DFT results

MACE-MPA-0 (machine-learned potential) run on Pb2FeNbO6 (space group P4/mmm), -1.6% biaxial strain in the (001) plane finished: ΔE vs. the undeformed cell = 6.589 meV per atom, mean in-plane stress (negative in compression) = -5.093 GPa
GGA-PBE run on tetragonal indium monotelluride (space group I4/mcm), +4.5% shear strain between [100] and [001] finished: avg. NN distance rNN = 3.036 Å, shortest In nearest-neighbour distance = 2.858 Å, distance from In to its farthest first-shell neighbor = 3.724 Å
GGA-PBEsol run on PdAuSn8 (space group C222), -0.8% biaxial strain in the (010) plane finished: cell volume per atom = 24 Å^3/atom
DFT-LDA run on SnC (tin carbide) (space group P63mc), +3% biaxial strain in the (0001) plane finished: effective mass of electrons = 0.07 m_e
GGA-PBE run on ordered Ge0.5Si0.5C (space group P3m1), +2% biaxial strain in the (0001) plane finished: cell volume per atom = 12 Å^3/atom
r2SCAN meta-GGA run on Nb3Sn (niobium stannide) (space group Pm-3m), -1% biaxial strain in the (111) plane finished: cell length a = 4.196 Å, mass density = 8.937 g/cm3, avg. NN distance rNN = 2.948 Å, shortest Nb nearest-neighbour distance = 2.948 Å, distance from Nb to its farthest first-shell neighbor = 2.985 Å, strain along the (111) plane normal = 0.848 %; vs experimental value: unstrained Nb3Sn (Pm-3n): density 8.91 g/cm³ (x-ray lattice parameters)
PBEsol+D3(BJ) run on InAl3NAs3 (space group Cm) finished: calculated direct gap Eg,dir = 0.519 eV
GGA-PBE run on CaWO4 (space group I41/a), -3% biaxial strain in the (001) plane finished: hole eff. mass (directional harmonic avg.) = 2.112 m_e, ΔE vs. the undeformed cell = 13.61 meV per atom, mean in-plane stress (negative in compression) = -5.441 GPa
GGA-PBEsol run on Fe2PtPdNi4 (space group Amm2), -1% uniaxial strain along [001] finished: cell length a = 3.626 Å, cell parameter along the b axis = 7.247 Å, c lattice constant = 7.222 Å, mass density = 11.34 g/cm3, avg. NN distance rNN = 2.475 Å, shortest Fe nearest-neighbour distance = 2.453 Å
SevenNet-0 (machine-learned potential) run on SnS (tin(II) sulfide), two-dimensional structure finished: mean in-plane stiffness (2D Young's modulus) = 23.97 N/m
GGA-PBEsol run on CoMg2 (space group P-3m1) finished: net magnetic moment μ = 0.4 μB/atom
r2SCAN meta-GGA run on V2GeO5 (space group Cmc21) finished: net magnetic moment μ = 0.0 μB/atom